Computed values

Within ωB97X-D3(BJ), the product complex (PC) for the ligand exchange VCl$_{4}$(g) + Zn(C$_{2}$H$_{5}$)$_{2}$(g) → V(C$_{2}$H$_{5}$)Cl$_{3}$(g) + Zn(C$_{2}$H$_{5}$)Cl(g) (doublet state) is found to have a distance between the V and Cl atoms whose bond is broken in the reaction of 2.43 Å, a V-Cl Mayer bond order (bond broken by the reaction) of 0.62, a distance between the Zn and C atoms whose bond is broken in the reaction of 4.57 Å, a Zn-C Mayer bond order (bond broken by the reaction) of 0.00, a r_V–C (bond formed during the reaction) of 2.02 Å and a vanadium-carbon bond order from Mayer analysis for the bond that the reaction forms of 1.05.